DFT results

compound & case & method & remark & result \\
\hline
α-cristobalite SiO$_2$(101) surface with 4.9 single silanol groups/nm² & reaction O-H* + O-Sn(NMe2)3* → (O)2Sn(NMe2)2* + HNMe2 (later ligand exchange; following O-H* + Sn(NMe2)4 → O-Sn(NMe2)3* + HNMe2; the grafted Sn is bonded to one O of the surface), periodic cell with a 1.63 nm² cross section & r²SCAN+rVV10 & - & Sn–O interatomic distance for the new bond in the product structure 1.96 Å \\
adsorbed SiH$_2$Cl on the Ni-terminated δ-phase Ni$_2$Si(100) slab (lattice parameters b < a < c) with a preadsorbed Si coverage of 13.4 nm⁻² & simulation cell of 1.05 nm² in the surface plane & optB88-vdW//rev-vdW-DF2 & the same calculation in rev-vdW-DF2 missed its lab check on clean surfaces; the surface itself rearranges & reaction energy to form it from the gases SiH$_4$, HCl and H$_2$ -1.81 eV; ΔΔE_ads vs. clean surface (positive = weaker binding) 0.70 eV \\